DFT results

ScHfIr2 (P4/mmm), Ti substitutional on Sc (TiSc), 1 in every 8 substituted; GGA-PBEsol; substitution energy 0.67 eV
TaMo2CrN2 (P4mm), S substitutional on N (SN) (next to 4 Cr, 1 Mo and 1 Ta), 1 in every 8 substituted; PET-OMat-S (machine-learned potential); substitution energy 1.20 eV
LuO2 (C2/m), Ca substitutional on Lu (CaLu), 1 in every 8 substituted; r2SCAN meta-GGA; substitution energy 3.74 eV
Sc2Pd (Fd-3m), Mg substitutional on Sc (MgSc) (14-fold site), 1 in every 16 substituted; r²SCAN+SOC; substitution energy 0.31 eV